Computed values

formula  symmetry  case  theory  remark  result
CsTa3O6(SeO3)2  P-3m1  Ta vacancy, site 2d at 1/3 2/3 0.3  r2SCAN with HSE06 band edges  -  unpaired electron number in the q = +3 state 2; unpaired electron number in the q = -5 state 0.00
2H-moly disulfide  -  sodium dopant on a molybdenum site, under the most favorable growth conditions for the defect  r2SCAN+rVV10 with HSE06 band edges  further charges may be stable  defect formation energy E^f for a mid-gap Fermi level 4.18 eV
trimolybdenum phosphide(101) slab  I$\bar{4}$2m  top layer a half layer of P, then Mo  r2SCAN  -  azimuthally averaged tensile surface stress 2.6 N/m
SrV$_3$O$_7$(110) slab  Pnma  top layer O, then V, from the bulk band edges  HSE06  -  valence band maximum below the vacuum level 6.44 eV